Computed values

| Formula | System | Method | Remark | Bond dissociation energy at 0 K [eV] |
|---|---|---|---|---|
| reaction CH<sub>2</sub>FCH<sub>2</sub>F(g) → CH<sub>2</sub>FCHF(g) + H(g) | parent molecule: 1,2-difluoroethane | CCSD(T)//ωB97X-D3(BJ) | not checked against measurements | 4.23 |
| dissociation of gaseous Ru(C<sub>2</sub>H<sub>4</sub>)(CO)<sub>3</sub> into Ru(CO)<sub>3</sub> and C<sub>2</sub>H<sub>4</sub> | - | PBE0-D3(BJ)//ωB97X-D3(BJ) | not checked against measurements | 1.57 |
| gas-phase dissociation Ta(OEt)3 → Ta(OEt)2 + OEt | - | B2GP-PLYP-D3(BJ)//ωB97X-D3(BJ) | not checked against measurements; a ground state's spin is unsure; a structure keeps a stray imaginary mode | 4.91 |
| dissociation of gaseous CF<sub>3</sub>CH<sub>2</sub>OH into CF<sub>3</sub> and CH<sub>2</sub>OH | parent molecule: 2,2,2-trifluoroethanol | CCSD(T)//ωB97X-D3(BJ) | not checked against measurements | 4.11 |
| dissociation of gaseous CH<sub>3</sub>CO into CO and CH<sub>3</sub> | parent molecule: acetyl radical | B2GP-PLYP-D3(BJ)//ωB97X-D3(BJ) | not checked against measurements | 0.47 |
| reaction BrNO(g) → NO(g) + Br(g) | - | CCSD(T)//ωB97X-D3(BJ) | not checked against measurements | 1.09 |
| gas-phase dissociation AlH(OiPr) → Al(OiPr) + H | - | CCSD(T)//ωB97X-D3(BJ) | not checked against measurements | 1.42 |
| the gas-phase dissociation SiMe3F → SiMe2F + CH3 | - | r2SCAN-D4//ωB97X-D3(BJ) | not checked against measurements | 3.74 |